We ran GLLB-SC on ordered BaNCSI0.5Cl0.5 (Pm) (remark: doubtful) and found that its conduction-band effective mass is 1.61 m₀.
When ordered LiZnAs0.75P0.25 (P-43m) is calculated with DFT-PBE, the conduction-band effective mass is 0.07 m₀.
We ran r2SCAN+D4 on a sheet of γ-GaSe (R3m) (2 layers) and found that its conduction-band effective mass is 0.15 m₀.
When a nanosheet of AsPTe3 (C2/m) (layer count 1) is calculated with r2SCAN+D3(BJ), the conduction-band effective mass is 0.13 m₀.
When LaLuY2O6 (P3m1) is calculated with revTPSS, the conduction-band effective mass is 1.51 m₀.
When a nanosheet of ordered MoS1.5Se0.5 (Pm) (layer count 2) is calculated with rVV10, the conduction-band effective mass is 0.53 m₀.
When a sheet of Pb3GeSe4 is calculated with DFT-PBE, the conduction-band effective mass is 0.22 m₀.
When ordered CsPbCl1.5I0.5Br (Pmm2) is calculated with DFT-r2SCAN, the conduction-band effective mass is 0.27 m₀.
We ran DFT (LDA) on aluminum gallium sulfide (AlGaS3) (R3c) (remark: doubtful) and found that its conduction-band effective mass is 0.43 m₀.
We ran rev-vdW-DF2 on HfZrN2Cl2 (C2/m) and found that its conduction-band effective mass is 0.90 m₀.
We ran GLLB-SC on Cd6SeSTe4 (P3) and found that its conduction-band effective mass is 0.10 m₀.
When 3R-MoS2 is calculated with LDA (VWN), the conduction-band effective mass is 0.60 m₀. In the lab, MoS2 (P63/mmc) shows an electron mass of 0.85 m_e (approximate, electron-doped surface layer, density of order 1e13 cm-2, ARPES).
We ran DFT-PBE on copper indium aluminum oxide (Cu3In2AlO6) (C2/m) and found that its conduction-band effective mass is 0.50 m₀.
We ran PW91 on ZnInGaTe4 (I-4) and found that its conduction-band effective mass is 0.09 m₀.
We ran DFT-r2SCAN on a nanosheet of BN (P-6m2) (layer count 5) and found that its conduction-band effective mass is 0.51 m₀.
We ran PW91 on ordered Na0.5Li0.5Ta0.5Nb0.5O3 (R3) and found that its conduction-band effective mass is 1.18 m₀.